Computed values

| Compound | Symmetry | Method | Remark | Formation energy from the elements [eV atom⁻¹] |
|---|---|---|---|---|
| CrMn2Pt | Fm-3m | HSE06 | doubtful: it includes the strain energy of another functional's geometry | -0.18 |
| Re1 S8 V1 W2 | Imm2 | LDA | doubtful: it includes the strain energy of another functional's geometry | -1.01 |
| BaSrGe4 | P2/m | LDA | doubtful: it includes the strain energy of another functional's geometry | -0.63 |
| IrRhNiAg | Cmm2 | PET-OMat-S (machine-learned potential) | - | 0.28 |
| Mo1 N2 Zn1 | P6$_3$mc | PET-OMAD-S (machine-learned potential) | - | -0.46 |
| Co1 Pd4 Ru1 Si3 | Amm2 | PBEsol | - | -0.58 |
| Al1 Nb1 Pd2 | P6$_3$/mmc | HSE06 | doubtful: it includes the strain energy of another functional's geometry | -0.59 |
| Cd6 S2 Se3 Te1 | Pm | LDA | doubtful: it includes the strain energy of another functional's geometry | -0.52 |